{"formula": "rhombohedral Na₂HCl", "sg": "R3̄m, No. 166", "case": "biaxial ε_∥ = -2.4%, (0001) plane", "xc": "MACE-MPA-0 (machine-learned potential)", "energy relative to the unstrained structure [meV per atom]": 4.135, "mean in-plane stress (negative in compression) [GPa]": -1.576}
{"formula": "orthorhombic Co₃NiSi₈", "sg": "Cmmm, No. 65", "case": "biaxial ε_∥ = -0.5%, (001) plane", "xc": "PET-MAD-S 1.6 (machine-learned potential)", "energy relative to the unstrained structure [meV per atom]": 0.608, "mean in-plane stress (negative in compression) [GPa]": -1.567}
{"formula": "hexagonal BaTiS₃", "sg": "P6₃/mmc, No. 194", "case": "uniaxial strain ∥ [11̄00]: -1%", "xc": "DFT (PBE)", "energy relative to the unstrained structure [meV per atom]": 0.549, "σ_uniaxial (tensile > 0) [GPa]": -0.649}
{"formula": "rhombohedral Sn₄GeSTe₄", "sg": "R3m, No. 160", "case": "biaxial ε_∥ = +2%, (112̄0) plane", "xc": "DFT (PBE)", "energy relative to the unstrained structure [meV per atom]": 4.017, "mean in-plane stress (negative in compression) [GPa]": 1.051}